First-principles data

Compound & Symmetry & Case & Method & Remark & Result & measured \\
\hline
monoclinic Fe1 Mn5 Ni6 & C2/m & - & PBEsol & doubtful & net magnetic moment 0.77 μB/atom & - \\
tetragonal Ag1 Au4 Mn1(101) & P4/mmm & 9.4 Å film & r2SCAN & not the ground state & net magnetic moment 0.75 μB/atom & - \\
monoclinic Ag3 Ba1 Ca1 O6 Sr1 & Cm & - & r2SCAN & doubtful: the cell and its end members may not have kept one structure & energy of mixing from BaSr2Ag3O6 and BaCa2Ag3O6 in the C2/m structure 0.889 meV/atom & - \\
trigonal Al1 Cu4(10-10) & P-3m1 & 9.1 Å film & r2SCAN & - & surface energy 1.24 J/m2 & - \\
monoclinic ordered MoS₁.₂Se₀.₈ & Cm & - & TASK & - & calculated widest gap near the Fermi level 1.131 eV; calculated gap between filled and empty levels 1.131 eV & - \\
ScPdCuSn & F-43m & Al substituting for Sn, 1 in 8 & OFR2 & doubtful: it includes the strain energy of another functional's geometry & substitution energy -0.24 eV & - \\
α-PbO2-type SnO2 & Pbcn & Cd substituting for Sn, 1 in 8 & HSE06 & - & substitution energy 6.57 eV & - \\
langasite-type Ba₃Ga₃Si₂TaO₁₄ & - & - & LDA & - & calculated widest gap near the Fermi level 3.737 eV; calculated gap between filled and empty levels 3.737 eV & - \\
CaZnPH & P63mc & - & PBEsol & - & bulk modulus 66 GPa & - \\
delafossite AgInO₂ & - & Bi-on-Ag substitution (BiAg), 1 in 7 & PET-OMat-S+D3(BJ) (machine-learned potential) & - & substitution energy 0.03 eV & - \\
monoclinic ordered Mg₀.₅Hg₀.₂₅Zn₀.₂₅Se & Cm & - & r2SCAN50 & - & calculated band gap 3.84 eV & - \\
Ga2SbS4 & I4/m & (100) surface, 10.8 Å film & MACE-MPA-0 (machine-learned potential) & - & surface energy 0.13 J/m2 & - \\
Sn3Si6C & Imm2 & - & PET-MAD-S 1.6 (machine-learned potential) & without LO-TO splitting & highest zone-center phonon frequency 500 cm-1 & - \\
trigonal C2 Si1 Ta1 Ti2 & P-3m1 & neutral Ti-on-Si antisite (TiSi), 48-atom cell, from the pure elements & PBEsol & - & formation energy 1.71 eV & - \\
orthorhombic Hg3 S1 Se2(100) & Cmc2₁ & 12.8 Å film & HSE06 & - & calculated smallest direct gap 1.168 eV & - \\
monoclinic Cu7 Pt5 & C2/m & neutral Cu-on-Pt antisite (CuPt) (site 3 of 3), 36-atom cell & HISS & - & density of states within about 0.4 eV of the Fermi level 0.291 states/eV per atom & - \\
O4 Sr2 Tc1 & - & slab model of the (001) surface, about 13 Å thick, with Pb for the outermost Sr & PBEsol & - & mean distance to the nearest neighbour 2.147 Å; height between the outermost atoms 10.54 Å; distance from a replaced site to the nearest atom of the rest of the film 2.711 Å & - \\
tetragonal Pd1 Ta1 & P4/nmm & Pt-on-Pd substitution (PtPd), 1 in 16 & PBEsol & - & substitution energy -0.56 eV & - \\
orthorhombic Ca2 O4 Pt1(100) & Pbam & 11.4 Å film & HSE06 & - & mean distance to the nearest neighbour 2.083 Å; distance between the film's outermost nuclei 10.70 Å; shortest distance between two atoms 1.971 Å & - \\
Al1 Sb1 & - & Re-on-Al substitution (ReAl), 1 in 16 & HSE06 & - & calculated widest gap near the Fermi level 1.248 eV; calculated gap between filled and empty levels 1.248 eV & undoped Al1 Sb1 (F-43m): band gap 1.65 eV (300 K) \\
InGa7Te2Se6 & P1 & neutral Se-on-Te antisite (next to 1 Ga and 2 In), 32-atom cell & GW (G0W0@r2SCAN) & - & calculated widest gap near the Fermi level 1.230 eV; calculated gap between filled and empty levels 1.230 eV & - \\
LaRhGa3 & I4mm & neutral Ga-on-Rh antisite, 25-atom cell, from the pure elements & r2SCAN+D3(BJ)-ATM & - & formation energy 0.33 eV & - \\
rock-salt BaO & - & - & rigid-ion Morse (force field) & - & volume 20.8 Å³/atom & - \\
tetragonal Ge2 La2 O1 Y2(100) & I4/mmm & 6.8 Å film & HSE06 & - & work function 3.16 eV & - \\
monoclinic Ag1 F5 Fr1 & C2/m & - & HSE06 & - & density of states within about 0.2 eV of the Fermi level 0.060 states/eV per atom & - \\
Pt2Ag3 & R-3m & Zn substituting for Ag (next to 6 Ag and 6 Pt), 1 in 21 & r2SCAN & - & substitution energy -0.70 eV & - \\
monoclinic ordered Sc₀.₂₅In₀.₂₅Ga₀.₅N(010) & C2/m & 7.8 Å film & r2SCAN & - & calculated band gap 0.00 eV & - \\
PdGa5 & I4/mcm & Ni substituting for Pd, 1 in 4 & LDA & doubtful: it includes the strain energy of another functional's geometry & substitution energy 0.45 eV & - \\
hexagonal Sc6 Te2 Zn1 & P-62m & - & PET-OMat-S (machine-learned potential) & - & elastic constant C44 51.79 GPa; Poisson's ratio (Hill average) 0.281; longitudinal speed of sound in a polycrystal 4.921 km/s; transverse speed of sound in a polycrystal 2.714 km/s; elastic Debye temperature 318.7 K & - \\
hexagonal Ir1 Rh2 Sc3 Sn3(10-10) & P-62m & 19.2 Å film & rev-vdW-DF2 & - & work function 4.23 eV & - \\
Pt2Ag5 & C2/m & (001) surface, 12.4 Å film & PBEsol & - & surface energy 1.32 J/m2 & - \\
orthorhombic Nb12 Pt1 Sn3 & Pmmm & - & TM & - & density of states within about 0.4 eV of the Fermi level 1.031 states/eV per atom & - \\